HfV3P2 in I4mm, -0.75% biaxial strain in the (110) plane
functional: r2SCAN
strain perpendicular to the (110) plane: 0.352 %

stannite Cu2MnS4Sn in I-42m, +0.5% biaxial strain in the (110) plane
functional: r2SCAN
strain perpendicular to the (110) plane: -0.413 %

SeSi2TeZr2 in P4mm, -2% biaxial strain in the (110) plane
functional: r2SCAN
strain perpendicular to the (110) plane: 0.604 %

beta-Sn in I41/amd, -2% biaxial strain in the (110) plane
functional: r2SCAN
strain perpendicular to the (110) plane: 1.493 %

CsRbGeBr4 in I4mm, -1% biaxial strain in the (110) plane
functional: r2SCAN
strain perpendicular to the (110) plane: 0.827 %

Br4I2K2LiSc in I4/m, +1.5% biaxial strain in the (110) plane
functional: r2SCAN
strain perpendicular to the (110) plane: -1.184 %

FeIr3 in P4/mmm, +3.6% biaxial strain in the (110) plane
functional: PBEsol
strain perpendicular to the (110) plane: -1.664 %

Ge2LaPdZn in I-4m2, -2% biaxial strain in the (110) plane
functional: r2SCAN
strain perpendicular to the (110) plane: 2.029 %

BrCl4IRb2Se in I4mm, +2.4% biaxial strain in the (110) plane
functional: r2SCAN
strain perpendicular to the (110) plane: -2.086 %

chalcopyrite AgGaTe2, +1.5% biaxial strain in the (110) plane
functional: HSE06
strain perpendicular to the (110) plane: -1.166 %

tetragonal SrHfO3 in I4/mcm, -1.5% biaxial strain in the (110) plane
functional: r2SCAN
strain perpendicular to the (110) plane: 0.829 %

solid hydrogen peroxide (HO), +0.8% biaxial strain in the (110) plane
functional: HSE06+D3
strain perpendicular to the (110) plane: -0.445 %

GeO8Zr3 in I-42m, -2% biaxial strain in the (110) plane
functional: r2SCAN
strain perpendicular to the (110) plane: 1.645 %

Co4MoTi5 in P4/mmm, +0.75% biaxial strain in the (110) plane
functional: r2SCAN
strain perpendicular to the (110) plane: -0.790 %

LaMg2Zn2 in I4/mmm, -2% biaxial strain in the (110) plane
functional: r2SCAN
strain perpendicular to the (110) plane: 1.586 %

ordered AlP0.5As0.5 in P-4m2, -1% biaxial strain in the (110) plane
functional: r2SCAN
strain perpendicular to the (110) plane: 0.952 %

CdHg2Te4Zn in P-4m2, -2% biaxial strain in the (110) plane
functional: HSE06
strain perpendicular to the (110) plane: 2.464 %

chalcopyrite AgAlS2 in I-42d, -1.2% biaxial strain in the (110) plane
functional: r2SCAN
strain perpendicular to the (110) plane: 1.190 %

ThSi2-type YSi2 in I41/amd, -1.5% biaxial strain in the (110) plane
functional: r2SCAN
strain perpendicular to the (110) plane: 1.195 %

LuMgNO in P4/mmm, +2% biaxial strain in the (110) plane
functional: r2SCAN
strain perpendicular to the (110) plane: -0.997 %

Pd3Pt2 in I4/mmm, +1.5% biaxial strain in the (110) plane
functional: r2SCAN
strain perpendicular to the (110) plane: -2.259 %

GeSe2 in I-42d, +1.5% biaxial strain in the (110) plane
functional: r2SCAN
strain perpendicular to the (110) plane: -1.443 %

MgC2 in P42/mnm, +1.6% biaxial strain in the (110) plane
functional: r2SCAN
strain perpendicular to the (110) plane: -0.441 %

D022 NbPd3 in I4/mmm, -1.5% biaxial strain in the (110) plane
functional: r2SCAN
strain perpendicular to the (110) plane: 1.326 %

TiWCu in P4/nmm, +2.4% biaxial strain in the (110) plane
functional: r2SCAN
strain perpendicular to the (110) plane: -1.847 %

stannite Cu2Se4SnZn, -2% biaxial strain in the (110) plane
functional: r2SCAN
strain perpendicular to the (110) plane: 1.689 %

Al2S4Sr in I422, +1.6% biaxial strain in the (110) plane
functional: r2SCAN
strain perpendicular to the (110) plane: -1.049 %

BGaP2 in P-4m2, +2.4% biaxial strain in the (110) plane
functional: PBEsol
strain perpendicular to the (110) plane: -1.907 %

CdMgSc8Zr2 in I4/mmm, +0.8% biaxial strain in the (110) plane
functional: r2SCAN
strain perpendicular to the (110) plane: -0.467 %

CuAl2-type FeGe2, +0.8% biaxial strain in the (110) plane
functional: r2SCAN
strain perpendicular to the (110) plane: -0.172 %

chalcopyrite As2CdSn, +1.6% biaxial strain in the (110) plane
functional: PBEsol
strain perpendicular to the (110) plane: -1.204 %

HfO4Sn in I-4m2, +0.8% biaxial strain in the (110) plane
functional: r2SCAN
strain perpendicular to the (110) plane: -0.978 %